First-principles data

compound & functional & remark & result \\
\hline
Al(CH3)I2 adsorbed on Al/Cu-terminated η2-CuAl(001) (axes b < c < a) & rev-vdW-DF2 & - & zero-point energy change on adsorption 0.01 eV; net Bader charge on the adsorbate -0.32 e; work function change on adsorption (one adsorbate per 1.23 nm²) 0.26 eV; highest harmonic wavenumber of the adsorbate 3017 cm-1 \\
NiCp(NO) adsorbed on Al-terminated Ni2Al3(10-11) & rev-vdW-DF2 & some starts fell apart, so it may be short-lived & zero-point energy change on adsorption -0.04 eV; net Bader charge on the adsorbate -2.70 e; work function change on adsorption (one adsorbate per 1.21 nm²) 0.22 eV; highest harmonic wavenumber of the adsorbate 3158 cm-1 \\
AlI adsorbed on Al-terminated NiAl(100) & rev-vdW-DF2 & - & zero-point energy change on adsorption 0.04 eV; net Bader charge on the adsorbate -0.11 e; work function change on adsorption (one adsorbate per 1.0 nm²) 0.84 eV; highest harmonic wavenumber of the adsorbate 393 cm-1 \\
adsorbed HI on θ-CuAl$_2$(101) with mixed Al/Cu termination & rev-vdW-DF2 & some starts fell apart, so it may be short-lived & zero-point energy change on adsorption 0.02 eV; net Bader charge on the adsorbate -0.06 e; work function change on adsorption (one adsorbate per 1.41 nm²) -0.14 eV; highest harmonic wavenumber of the adsorbate 2052 cm-1 \\